First-principles data

Calculations on gaseous IrS (name: iridium monosulfide) with G0W0@ωB97X-D3(BJ)//ωB97X-D3(BJ) (remark: not checked against measurements) yield a binding energy of occupied level 7, counted from the highest, with levels of like energy grouped of 10.9 eV, a binding energy of occupied level 8, counted from the highest, with levels of like energy grouped of 12.2 eV, a binding energy of occupied level 9, counted from the highest, with levels of like energy grouped of 12.4 eV, a binding energy of occupied level 10, counted from the highest, with levels of like energy grouped of 13.0 eV, a binding energy of occupied level 11, counted from the highest, with levels of like energy grouped of 20.7 eV and a binding energy of occupied level 12, counted from the highest, with levels of like energy grouped of 21.8 eV.
Calculations on SiH3SiHSiH3 adsorbed on Ru/Si-terminated CsCl-type RuSi(110) precovered with 12.3 O per nm² (0.97 nm² cell) with rev-vdW-DF2 (remark: the surface itself rearranges; the layer rearranges into a lower form than its reference; the search may have missed a lower arrangement of the layer; may include a further rebuilding of the surface) yield a shortest Si–Ru bond length between adsorbate and surface of 2.51 Å, a shortest bond from adsorbate Si to surface Si of 2.62 Å, a shortest H–Ru bond length between adsorbate and surface of 1.78 Å, a length of the longest Si-H bond within the adsorbed species of 1.64 Å and a longest intra-adsorbate Si-Si bond length of 2.39 Å.